Simulation summary

We ran rev-vdW-DF2 on MeSO3H adsorbed on bare θ-TaN(0001), ending in Ta (coverage 1.12 per nm², reacted: split into CH3 (on Ta), S (on Ta), 2 × O (on Ta) and OH (on Ta), 1 S-C and 3 S-O bonds opened) (remark: the same calculation in r2SCAN+rVV10 missed its lab check; the surface is metastable, as it has a lower form; other products may be lower) and found that its adsorption energy of the reacted state relative to the gas-phase molecule (negative if exothermic) is -15.51 eV.

When interstitial O in non-crystalline Ga-Zn oxide of metal ratio Ga:Zn = 5:1 (site that at defect charge 0 hosts a peroxo group, with two O–Ga bonds of 1.93 and 1.95 Å from one O and two of 2.02 and 2.04 Å from the other) is calculated with HSE06 (relaxed in HSE06) (remark: a learned potential made the glass; not checked against measurements, and a related check on crystals missed; one site in one model; includes a lasting rearrangement of the glass), the (0/-) acceptor level below the conduction band is 1.49 eV, the (-/2-) double acceptor level below the conduction band is 2.06 eV, the (0/2-) transition level above the valence band is 1.59 eV, the (0/-) acceptor level above the valence band is 1.88 eV and the (-/2-) double acceptor level above the valence band is 1.31 eV.